First-principles data

When a Mo atom (in F6Mo; bonded to 6 F, and to O of the surface) of reacted MoF6 (split into F5MoO (with O from the slab, on Ga) and F (on Ga)) on hydroxyl-terminated beta-Ga₂O₃ (010) surface carrying 5.8 OH/nm² at terminal sites and 5.8 OH/nm² at bridging sites (θ = 0.73 nm⁻²) is calculated with r2SCAN on r2SCAN+rVV10 geometries (remark: other products may be lower), the net Bader charge of the molybdenum atom in the ground state is 3.04 e.

When (101̄0) cleavage of Ti₂AlC (P6₃/mmc) (MAX-phase structure, a corrugated cut whose sides interlock by 0.88 Å, with Al outermost on both sides) is calculated with DFT-r2SCAN (remark: r2SCAN probably overstates the clean faces' magnetism; this cut was chosen for its relaxed work, and a flat one may break fewer bonds), the rigid decohesion energy at an opening of 1.05 Å is 2.618 J/m^2, the rigid decohesion energy at an opening of 1.4 Å is 3.305 J/m^2, the rigid decohesion energy at an opening of 1.9 Å is 3.852 J/m^2, the rigid decohesion energy at an opening of 2.6 Å is 4.150 J/m^2, the rigid decohesion energy at an opening of 3.6 Å is 4.305 J/m^2 and the rigid separation energy in the large-separation limit is 4.409 J/m^2.

We ran DFT-r2SCAN on an In atom (bonded to 5 O; 2.94 Å from the defect) at interstitial H (charge -1; as a hydroxyl; nearest metals Zn at 2.4 Å, Zn at 2.5 Å, Zn at 2.7 Å, Zn at 2.8 Å and Zn at 2.8 Å) in a-In-Zn-O (cation ratio In:Zn = 1:5) (remark: such values missed their lab check, which had only other elements; a learned potential made the glass; it may ionize in a larger cell; metals trap two of the electrons, and in HSE06 such forms are almost never as stable as charge +1; the sign means little, as η is near 1) and found that its C_Q(¹¹⁵In) is -235 MHz and its quadrupole asymmetry parameter η is 0.94.

We ran DFT-HSE06 on a Si dangling bond back-bonded to three O atoms near the SiO₂/Si(001) interface (3.1 Å into the amorphous SiO2 from interface 1, total charge 0, reaction: Si• + HCl → Si-Cl + H) (remark: one path at one site in one model; not checked against measurements) and found that its E_IS relative to neutral DB + HCl(g) is -0.05 eV, its apparent reaction barrier measured from the isolated neutral dangling bond and gaseous HCl is 0.43 eV, its E_FS − E(DB⁰) − E(HCl, gas) is -0.38 eV and its ΔE_rxn (separated reactants → separated products) is -0.44 eV.

When the etch step (*O)3Si(OH) + HCl(g) → (*O)3SiCl + H2O(g) (HCl replacing OH) on amorphous SiO₂ terminated with free OH groups at 1.4 per nm² (at the silicon atom originally bound to oxygen at 1.62, 1.64, 1.64 and 1.66 Å, with the 1.62 Å bond being cleaved, 1.45 nm² slab model) is calculated with transition-state theory on rev-vdW-DF2//r2SCAN+rVV10 (remark: r2SCAN+rVV10 missed its lab check on barriers; one patch of a glass that a learned potential made; one site of one small amorphous model; other bonds change too; the surface is metastable, as it has a lower form), the base-10 logarithm of the first-order rate constant in s⁻¹ for reaction of the adsorbed reactant at 25 °C is -9.1, the base-10 logarithm of the first-order rate constant in s⁻¹ for reaction of the adsorbed reactant at 250 °C is -0.1 and the base-10 logarithm of the first-order rate constant in s⁻¹ for reaction of the adsorbed reactant at 600 °C is 4.7.

When a vacancy of Zn next to a vacancy of Zn in zinc-blende ZnSe (F-43m) (charge -2, atom: Se with 3 Zn at 2.38 to 2.41 Å, 2.3 Å from the defect) is calculated with DFT-r2SCAN, the net Bader charge on Se in the ground state is -0.75 e and the Se Bader charge variation ΔQ with respect to the perfect lattice is 0.05 e.

When an In atom (bonded to 4 O at 2.02 to 2.08 Å) in a-In–Ga–Zn–O with cation ratio In:Ga:Zn = 1:4:1 (non-defective cell, melt-quench realization 6) is calculated with DFT-r2SCAN (remark: such values missed their lab check, which had only other elements; a learned potential made the glass), the C_Q(¹¹⁵In) is -177 MHz and the quadrupole asymmetry parameter η is 0.82.

When Cu randomly substituted for Ru in ruthenium (P6₃/mmc) (N_defects/N_sites = 12.0/100) is calculated with DFT-PBEsol, the Fermi-level DOS per atom is 0.86 states/(eV atom).

When an O atom (neighbours Ga at 1.85 Å (which has 4 O), Ga at 1.92 Å (4 O), Ga at 1.94 Å (5 O)) in a-In-Ga-O (cation ratio In:Ga = 1:2) (quenched structure 6, no defects, broadening of 1 eV, energy axis shifted so the ZnO peak matches experiment) is calculated with LAK with a full core hole on r2SCAN geometries (remark: not checked against measurements; a learned potential made the glass), the O K-edge XANES peak height (absolute cross section, peak 1 of 4) is 1.04 Mb, the σ_abs at O K-edge peak 2 of 4 is 1.10 Mb, the O K-edge absorption cross section at the 3rd of 4 peaks is 0.60 Mb and the oxygen K-edge X-ray absorption cross section at peak 4 of 4 is 0.42 Mb.

When an isolated Mn adatom on Pt(111) under 3% biaxial tensile strain is calculated with transition-state theory on r2SCAN+rVV10 with PBEsol's prefactor (remark: not checked against measurements; the slab's magnetism may be an artefact; only a scale, as the barrier is under 3 kT), the hop frequency per pathway in the easiest direction at 400 °C is 2.1e+11 s⁻¹.

We ran DD-r2SCAN on a bismuth-on-lanthanum substitution (Bi_La) in hexagonal lanthana (total magnetic moment 1 μB for q = -1 and 0 μB for q = -2) (remark: one charge is never the lowest (negative U); the same atoms are lower as another defect; such values missed their lab check) and found that its structural relaxation energy of the q = -1 state from the atomic positions of the q = -2 state is 1.17 eV, its HR factor, q = -1, starting at the q = -2 geometry is 53, its effective phonon energy ħΩ in charge state -1, along the -1/-2 configuration coordinate is 18 meV, its structural relaxation energy of the q = -2 state from the atomic positions of the q = -1 state is 1.26 eV, its HR factor, q = -2, starting at the q = -1 geometry is 48 and its effective phonon energy ħΩ in charge state -2, along the -1/-2 configuration coordinate is 22 meV.

When a sodium-on-nickel substitution (Na_Ni) in trinickel silicide (Pm3̄m) (chemical potentials bounded by the elemental phases or spontaneous vacancy formation, competing compounds not considered) is calculated with DFT-r2SCAN (remark: not checked against measurements), the defect formation energy of dissolved Na, Ni-rich chemical potentials, bulk Na reference is 3.09 eV and the defect formation energy of dissolved Na, Si-rich chemical potentials, bulk Na reference is 2.51 eV.

When the gas-phase dissociation SeH(NHtBu) → Se(NHtBu) + H is calculated with r2SCAN-D4//ωB97X-D3(BJ) (remark: not checked against measurements), the bond dissociation energy D_0 is 2.63 eV.

When an iridium-on-silicon substitution (Ir_Si) in β-silicon nitride (charge state +1) is calculated with PBEsol (partly with r2SCAN force constants) + T-matrix (remark: not checked against measurements; the defect's scattering is probably a little low; a charged defect's resonance can depend on the cell's size; this method makes the pure crystal's conductivity far too high), the lowest resonance frequency in phonon scattering from the phase shifts, including broad resonances is 2.5 THz.

We ran RPBE//r2SCAN+rVV10 on the ligand transfer O* + BF3 → O-BF2* + F*, which hands F to a top Zr atom (originally bonded to 6 O) on bare monoclinic ZrO2(-111) (1.33 nm² cell) (remark: not checked against measurements; a higher saddle may lie on the way; the ligand ends on another atom; the saddle covers only a later part of the step) and found that its forward activation barrier starting from the adsorbed reactant is 0.11 eV and its transition-state energy relative to the separated reactants is -1.07 eV.

When carbon substituted on an Si site at the coincidence interface of tetragonal MoSi₂(110) with ruthenium(0001) (Γ = 1/1.24 atoms/nm², 7:19 interface supercell, twisted by 4.2°, Ru lattice strained 1.6% and 1.3%) is calculated with DFT-PBEsol (remark: the same calculation in r2SCAN missed its lab check; an idealized interface, with no sites tried inside the Ru; the conductor would break within itself first), the solute-induced change in the work of separation per solute atom in the Rice-Wang model, solute on the Ru side after fracture (negative = embrittling) is -1.07 eV.